Computed values

compound, functional, length of the breaking Mo-O bond in the transition state [Å], "ν_imag of the transition state (magnitude, slab frozen) [cm-1]", net Bader charge of the adsorbate at the transition state [e], zero-point energy contribution to the forward activation barrier [eV]
the reaction Mo(OH)* → Mo* + OH* on Mo(110), rev-vdW-DF2, 2.42, 152, -0.49, -0.01
decomposition of adsorbed MoOCl to adsorbed MoCl and adsorbed O on the silicon-terminated (10-11) face of hexagonal MoSi2, rev-vdW-DF2, 2.73, 128, -1.44, -0.02
Mo(OH)Cl2* → MoCl2* + OH* on the Mo/N-terminated β-Mo2N(001) surface, rev-vdW-DF2, 3.42, 106, -1.16, -0.04